Simulation summary

compound & space group & case & expt. & theory & remark & result \\
\hline
ordered AlSb0.5As0.5 & I-42d & - & - & r2SCAN and r2SCAN+rVV10 & signs depend on the cell's orientation & ions' part of the Pockels coefficient (r41) -0.57 pm/V; ions' part of the Pockels coefficient (r63) -0.59 pm/V \\
Sc3P & Pnma & - & - & r2SCAN meta-GGA & - & rms displacement at 298 K (Sc, a) 0.087 Å; rms displacement at 298 K (Sc, b) 0.082 Å; rms displacement at 298 K (Sc, c) 0.089 Å; rms displacement at 298 K (P, a) 0.073 Å; rms displacement at 298 K (P, b) 0.083 Å; rms displacement at 298 K (P, c) 0.091 Å \\
SrSnTeO6 & P312 & - & - & r2SCAN meta-GGA & - & isochoric specific heat at 298 K 0.388 J/(g K) \\
NaLiTe & Pnma & T = 300 K & - & r2SCAN+rVV10 & - & frequency below which heat is carried (50%) 43 cm-1; frequency below which heat is carried (90%) 84 cm-1 \\
AgSiBO4 & I-4 & T = 300 K & - & r2SCAN meta-GGA & - & cubic forces at classical thermal displacements percent of harmonic 13; four phonon percent of heat carrying phonons scattering 9; tunnelling percent of conductivity 3 \\
SrAl2As2O7 & R32 & - & - & r2SCAN meta-GGA & - & mean phonon frequency (Sr) 117 cm-1; mean phonon frequency (Al) 487 cm-1; mean phonon frequency (As) 239 cm-1; mean phonon frequency (O) 460 cm-1 \\
Bi4SnSe7 & P-3m1 & - & - & r2SCAN+rVV10 & - & volume 29 Å³/atom \\
PbO & Aem2 & - & PbO (phase not stated): formation enthalpy -52.1 kcal/mol, or -1.13 eV/atom (298 K) & r2SCAN+rVV10 & - & formation energy -1.2 eV/atom \\
AgCrF6 & P-1 & T = 300 K & - & r2SCAN+U & - & frequency below which heat is carried in 100 nm grains (50%) 53 cm-1; frequency below which heat is carried in 100 nm grains (90%) 230 cm-1 \\
CaBe2P2 & P-3m1 & - & - & r2SCAN+SOC & The undoped crystal's own electrons and holes change the coefficient by 10 μV/K or more up to 10¹⁸ per cm³ at 900 K, and the second set's often at heavier doping and lower temperature too. Those values hang on the gap, and on giving electrons and holes the same relaxation time. r2SCAN usually makes a gap too narrow. HSE06 gives these bands a gap of 1.36 eV & undoped conductivity over relaxation time (a, 600 K) 0.0012 ×10¹⁸ per Ω m s; undoped conductivity over relaxation time (a, 900 K) 0.051 ×10¹⁸ per Ω m s; undoped conductivity over relaxation time (c, 600 K) 0.00032 ×10¹⁸ per Ω m s; undoped conductivity over relaxation time (c, 900 K) 0.014 ×10¹⁸ per Ω m s \\
ordered Mg0.75Cd0.25O & Pmn2_1 & - & - & r2SCAN meta-GGA & - & rms displacement along one axis at 0 K (Mg) 0.050 Å; rms displacement along one axis at 0 K (Cd) 0.039 Å; rms displacement along one axis at 0 K (O) 0.055 Å \\
HoScS3 & Pnma & - & - & r2SCAN meta-GGA & - & highest polar longitudinal frequency 404 cm-1 \\